First-principles data

Hf2FePdBi2 [I-42d] / DFT-r2SCAN / me* (DOS): 0.37 m_e / CB effective density of states at 300 K: 5.6e+18 per cm³ / gap to the next-higher conduction band: 0.16 eV / mh*: 1.6 m_e / effective hole mass for density of states calculations: 3.2 m_e / effective density of states for holes at T = 300 K: 1.4e+20 per cm³